* Cu4HfTe4 (I-42m): r2SCAN+rVV10 number of 3d electrons per copper atom in filled states 9.8, normalized first moment of the occupied Cu 3d projected density of states about the VBM -2.46 eV, number of 5d electrons per hafnium atom in filled states 3.2, normalized first moment of the occupied Hf 5d projected density of states about the VBM -2.88 eV, number of 5s electrons per tellurium atom in filled states 1.8, normalized first moment of the occupied Te 5s projected density of states about the VBM -11.67 eV
* AuBa4Sn (C2/c): DFT (r2SCAN) number of 5p electrons per barium atom in filled states 6.0, occupied Ba 5p band center relative to the Fermi level -14.53 eV, number of 5d electrons per gold atom in filled states 9.8, occupied Au 5d band center relative to the Fermi level -4.60 eV, number of 5s electrons per tin atom in filled states 1.8, occupied Sn 5s band center relative to the Fermi level -6.64 eV
* Ca2Ag3InAl4 (P-4m2): DFT (r2SCAN) number of 3p electrons per aluminum atom in filled states 2.6, occupied Al 3p band center relative to the Fermi level -2.60 eV
* C10H5IO3 (P-1): r2SCAN+rVV10 number of 2p electrons per carbon atom in filled states 2.5, normalized first moment of the occupied C 2p projected density of states about the VBM -5.50 eV, number of 1s electrons per hydrogen atom in filled states 0.7, normalized first moment of the occupied H 1s projected density of states about the VBM -6.40 eV, number of 2p electrons per oxygen atom in filled states 4.3, normalized first moment of the occupied O 2p projected density of states about the VBM -4.26 eV
* Ba3Ge2P4 (C2/c): r2SCAN+rVV10 number of 5p electrons per barium atom in filled states 6.0, normalized first moment of the occupied Ba 5p projected density of states about the VBM -13.18 eV, number of 4s electrons per germanium atom in filled states 1.3, normalized first moment of the occupied Ge 4s projected density of states about the VBM -9.25 eV, number of 4p electrons per germanium atom in filled states 2.6, number of 3p electrons per phosphorus atom in filled states 4.3
* K3RuO4F (I4/mcm): DFT (r2SCAN) number of 2p electrons per fluorine atom in filled states 5.8, normalized first moment of the occupied F 2p projected density of states about the VBM -2.54 eV
* Ca3Sn (P6_3/m): DFT (r2SCAN) number of 5s electrons per tin atom in filled states 1.7, occupied Sn 5s band center relative to the Fermi level -7.51 eV, number of 5p electrons per tin atom in filled states 4.5, occupied Sn 5p band center relative to the Fermi level -2.10 eV
* Co4Na10O9 (P-1): r2SCAN+U number of 3d electrons per cobalt atom in filled states 7.2, normalized first moment of the occupied Co 3d projected density of states about the VBM -3.05 eV, number of 2p electrons per oxygen atom in filled states 5.3, normalized first moment of the occupied O 2p projected density of states about the VBM -2.36 eV